Calculated properties

Within AM05, LiSr₂AgSb₂ (lithium strontium silver antimonide) in No. 187 is found to have a volume of 27.6 Å³/atom.
Within vdW-DF3-opt1, inverse perovskite Ti₃InN (biaxial ε∥ = +2%, (001) plane) is found to have a volume of 14.6 Å³/atom.